hexagonal CsSnAs (P6_3mc, #186); DFT (r2SCAN); ΔH_f -0.48 eV per atom
monoclinic SrP2Se6 (P2_1, #4); DFT (r2SCAN); ΔH_f -0.59 eV per atom
ZrCo4Ge2 (P42/mnm); DFT (PBEsol) (remark: the magnetic order is undecided); maximum local magnetic moment 0.47 Bohr magnetons; μ_0M 0.23 T; magnitude of the spin polarization at the Fermi level 10 %; energetic preference for ferromagnetism over the lowest-lying alternative ordering 0.0 meV per magnetic atom
monoclinic Ta4SnAs5 (C2/m, #12); r2SCAN+rVV10; ΔH_f -0.50 eV per atom